Calculated properties

When CuMo2O7 (P2/c) is calculated with r2SCAN+U, the bulk modulus B is 35 GPa.
We ran r2SCAN+rVV10 on LiTlSe (P4/nmm) and found that its bulk modulus B is 29 GPa.
When zirconium digermanide (Cmcm) is calculated with r²SCAN, the bulk modulus B is 117 GPa.
When orthorhombic scandium tungstate is calculated with r²SCAN, the bulk modulus B is 35 GPa.